Simulation summary

r²SCAN run on Ti4CoIr (P4/nbm) finished: enthalpy of formation = -0.43 eV per atom
r²SCAN run on InGe3N3 (P21/m) finished: enthalpy of formation = -0.05 eV per atom
r²SCAN run on magnesium zinc beryllium oxide MgZnBeO3 (Pna21) finished: enthalpy of formation = -2.47 eV per atom
r2SCAN+rVV10 run on magnesium telluride MgTe (R-3m) finished: enthalpy of formation = -0.67 eV per atom [lab value: MgTe (wurtzite, P63mc): formation enthalpy -209.2 kJ/mol (298 K)]